Computed values

CuAu2In3 [P3m1, no. 156] by PBEsol → formation energy from the elements 0.0 eV per atom
barium aluminum tantalate [P4/mmm, no. 123] by PBEsol (remark: doubtful: it includes the strain energy of another functional's geometry) → formation energy from the elements -3.0 eV per atom
fcc ruthenium by LDA → D(E) averaged from about 0.4 eV below to about 0.4 eV above E_F 1.112 states/eV per atom
Zn2GaIn3O8 [R-3m, no. 166], -2.4% biaxial strain in the (0001) plane by GLLB-SC → calculated direct gap E_g,dir 3.405 eV